First-principles data

With r2SCAN, we obtain for rhombohedral CoNi in R-3m a formation energy of 0.02 eV per atom.

Calculations on MnSnO4 in P2/c with PBE+U yield a formation energy of -1.78 eV per atom.

With PBE, we obtain for cubic LiMg2Pt in Fm-3m a formation energy of -0.63 eV per atom.

Calculations on trigonal BBeIr2Mg2 in P3212 with r2SCAN yield a formation energy of -0.46 eV per atom.

With HSE06, we obtain for monoclinic Cl8Mn2Na3 in C2/c a formation energy of -1.61 eV per atom.

With r²SCAN0, we obtain for K3AcBr6 in C2/m a formation energy of -2.19 eV per atom.

With r2SCAN, we obtain for rhombohedral ordered Hg0.25Zn0.75 in R-3m a formation energy of 0.13 eV per atom.

Calculations on tetragonal C2CuLiO10Sr4 in I-42m with r2SCAN yield a formation energy of -2.35 eV per atom.

With r²SCAN+D4, we obtain for NbSe2Br2 in P-1 a formation energy of -0.91 eV per atom.

Calculations on tetragonal BLiMgN2 in I-4m2 with r²SCANh yield a formation energy of -1.08 eV per atom.

With r²SCAN+rVV10, we obtain for C1b MnPtSn a formation energy of -0.54 eV per atom.

With PBE0, we obtain for BaZnF4 in Cmc21 a formation energy of -3.30 eV per atom.

With PBEsol, we obtain for KW2O6 in P4/mmm a formation energy of -2.25 eV per atom.

With PBE, we obtain for FeB-type BHf in Pnma a formation energy of -0.72 eV per atom. Experiment gives BHf (phase not stated) a formation enthalpy of -47 kcal/mol (298 K).

Calculations on orthorhombic As3Fe4Mn2 in Amm2 with PBE yield a formation energy of -0.13 eV per atom.

Calculations on LaThPN4 in P21/m with r²SCAN+rVV10 yield a formation energy of -1.57 eV per atom.

With r2SCAN, we obtain for rhombohedral AlCo3Sc2 in R32 a formation energy of -0.36 eV per atom.

Calculations on monoclinic InORb in C2/m with vdW-DF3-opt2 yield a formation energy of -1.21 eV per atom.

With PBE, we obtain for tetragonal AuSeU in I4/mmm a formation energy of -0.66 eV per atom.

Calculations on cubic CuS in F-43m with r²SCAN+rVV10 yield a formation energy of -0.28 eV per atom. When CuS (hexagonal, P63/mmc) is measured, the formation enthalpy is -53 kJ/mol, or -0.275 eV/atom.

Calculations on Ca2VBr2Cl4 in C2/m with PBE yield a formation energy of -1.89 eV per atom.

With r²SCAN+rVV10, we obtain for orthorhombic Cl2H6N2Ni in Imm2 a formation energy of -0.65 eV per atom.

Calculations on LuTa2O5N in C2 with PBE yield a formation energy of -2.73 eV per atom.

Calculations on orthorhombic CoScSi2 in Pnma with r2SCAN yield a formation energy of -0.68 eV per atom.

With PBE, we obtain for tetragonal AsNpTe in P4/nmm a formation energy of -0.66 eV per atom.

Calculations on rhombohedral As2AuNa5 in R-3m with r2SCAN yield a formation energy of -0.57 eV per atom.

Calculations on orthorhombic B2Co3Hf in Cmmm (treated as non-magnetic) with PBE yield a formation energy of -0.59 eV per atom.

With r2SCAN, we obtain for Ba2ZnO2Cl2 in I4/mmm a formation energy of -2.55 eV per atom.

With r2SCAN, we obtain for NaMnP in P4/nmm a formation energy of -0.71 eV per atom.

Calculations on orthorhombic GdN4NbTi in Cmc21 with r2SCAN yield a formation energy of -1.52 eV per atom.

Calculations on monoclinic AuPdSb4 in P21/c with r2SCAN yield a formation energy of -0.21 eV per atom.

Calculations on orthorhombic F7FeHfRb in Amm2 with r2SCAN yield a formation energy of -3.35 eV per atom.